W segregated at the Σ9 (114)[1-10] symmetric tilt grain boundary in bcc Mo, 1 solute atom per 0.84 nm² | r²SCAN (remark: only its sign was checked against measurements) | Rice-Wang embrittlement energy per solute atom, signed negative for embrittlers and positive for cohesion enhancers, solute at its lowest-energy site on either fracture surface -0.03 eV | change in the Griffith work of interfacial separation due to the solute (most stable site on either fracture surface) -0.01 J m-2
amorphous In-Ga-Zn-O (In:Ga:Zn = 4:2:3), O atom (bonded to 2 In and 1 Ga; 3.85 Å from the defect) at an O vacancy (charge 0; the missing O was bonded to 1 In, 1 Ga and 2 Zn; nearest metals Ga at 1.7 Å, Zn at 1.9 Å, Zn at 2.0 Å, In at 2.9 Å and Ga at 3.2 Å) | r²SCAN (remark: not checked against measurements; a learned potential made the glass; with the core hole its sign may differ) | initial-state oxygen 1s core-electron binding energy minus its mean value in the film without defects 0.20 eV | defect-induced initial-state shift in the O 1s binding energy of the same atom 0.17 eV
c-BN, B monovacancy, ground-state configuration in each charge state | HSE (remark: not checked against measurements) | defect level E(-1/-2) − E_v, hydrostatic strain with ΔV/V₀ = -1.5% 2.908 eV | defect level E(-1/-2) − E_v, hydrostatic strain with ΔV/V₀ = +1.5% 2.839 eV | defect level (-1/-2) above E_v with -2% biaxial strain in the (001) plane, in the energetically preferred orientation 2.895 eV | defect level (-1/-2) above E_v with +2% biaxial strain in the (001) plane, in the energetically preferred orientation 2.666 eV | CTL (-1/-2) from the valence band edge at -1% strain, [110] uniaxial loading, most favourable orientation 2.824 eV | CTL (-1/-2) from the valence band edge at +1% strain, [110] uniaxial loading, most favourable orientation 2.836 eV
H_i (intralayer) in free-standing monolayer 2H-WSe2 | dielectric-dependent range-separated hybrid r2SCAN (remark: such values missed their lab check) | (1+/0) CTL above the VBM 1.55 eV | (1+/0) CTL below the CBM 1.03 eV | ε(+1/0) vs. vacuum -4.22 eV | (0/1−) CTL above the VBM 2.43 eV | (0/1−) CTL below the CBM 0.15 eV | ε(0/-1) vs. vacuum -3.34 eV